Calculated properties

## defect complex of an oxygen vacancy and an added hydrogen atom near the a-SiO2/a-InGaZnO4 heterointerface (model 2), in the amorphous InGaZnO4, 6.6 Å away from interface 1
HISS results
remark: one site in one model; a nearby site is lower; a lower state of another sort isn't counted; a lower structure may be missing; the passivant doesn't stay bonded at the defect; includes a wider rearrangement of the stack; its depth differs with its charge; not checked against measurements
passivation reaction energy referenced to H2 molecules, with the Fermi level at mid-gap of amorphous InGaZnO4 (negative = exothermic): -3.81 eV

## Al on In's site with added H near the interface of amorphous HfO2 on amorphous In3GaZn2O8, 6.9 Å into the amorphous In3GaZn2O8 from interface 1
r2SCAN results
remark: one site in one model; includes a wider rearrangement of the stack; not checked against measurements
passivation reaction energy referenced to H2 molecules, with the Fermi level at mid-gap of amorphous In3GaZn2O8 (negative = exothermic): -1.77 eV

## Si_Ga with added H near the a-HfO2/a-InGa3Zn2O8 interface, in the amorphous InGa3Zn2O8, 3.0 Å away from interface 1
HSE06 results
remark: one site in one model; not checked against measurements
passivation reaction energy referenced to H2 molecules, with the Fermi level at mid-gap of amorphous InGa3Zn2O8 (negative = exothermic): -2.06 eV

## O dangling bond (backed by one Si) with added H near the interface of SiO2 on Si(001) (model 4), in the amorphous SiO2, 3.1 Å away from interface 2
HSE06 results
remark: one site in one model; a lower structure may be missing; this method missed its lab check
passivation energy E_pass vs. molecular H2 (E_F = E_v + E_g/2 of Si, exothermic if negative): -1.72 eV

## V_O with 2 added H near the a-Al2O3/a-InGaZnO4 interface, in the amorphous Al2O3, 1.4 Å away from interface 2
r2SCAN results
remark: one site in one model; a nearby site is lower; a lower state of another sort isn't counted; a lower structure may be missing; the passivant doesn't stay bonded at the defect; includes a wider rearrangement of the stack; an unsure charge correction; not checked against measurements
passivation reaction energy referenced to H2 molecules, with the Fermi level at mid-gap of amorphous InGaZnO4 (negative = exothermic): -2.45 eV

## V_O with 2 added H near the a-Al2O3/a-InGaZn4O7 interface, in the amorphous Al2O3, 1.9 Å away from interface 1
r2SCAN results
remark: one site in one model; a lower structure may be missing; the passivant doesn't stay bonded at the defect; its depth differs with its charge; not checked against measurements
passivation reaction energy referenced to H2 molecules, with the Fermi level at mid-gap of amorphous InGaZn4O7 (negative = exothermic): -1.45 eV

## substitutional Sn at the In site with added H near the interface between amorphous Al2O3 and bixbyite In2O3(001), depth into In2O3 (bixbyite) from interface 1: 0.9 Å
HSE06 results
remark: one site in one model; not checked against measurements
passivation energy E_pass relative to H2 molecules at E_F = E_VBM + E_g/2 of bixbyite In2O3 (< 0 if exothermic): -1.56 eV